r²SCAN+rVV10 gives Cu2BeI4 (I-42m) a density of 5.31 g/cm³, an energy above competing phases of 15 meV/atom and a cohesive energy of 2.94 eV/atom.

derived from DFT (r²SCAN) predicts that Ba2LuNbO6 (Fm-3m) has a band gap of the r2SCAN run from which G0W0 starts of 3.47 eV.

r²SCAN+rVV10 predicts that RhPS (P213) has a mass that the first step gives off as S of 19.3 %.

r²SCAN+U+rVV10 predicts that ilmenite-type ZnTiO3 (R-3) has a volume of 10.2 Å³ per atom.

DFT (r2SCAN) gives SrMgF4 (strontium magnesium tetrafluoride) (Cmc21, No. 36) a shear modulus of 36 GPa and a Young's modulus of 92 GPa.

hybrid DFT (HSE06) gives Ca3P2 (tricalcium diphosphide) (P-3m1, No. 164) a calculated least direct gap of 2.66 eV.

hybrid DFT (HSE06) gives Ba2AgO3 (Immm, No. 71) a density of 6.57 g/cm³ and an energy above competing phases of 3 meV/atom.

DFT (r2SCAN) gives Cd5TeSe4 (I-4m2) a formation energy of -0.72 eV per atom.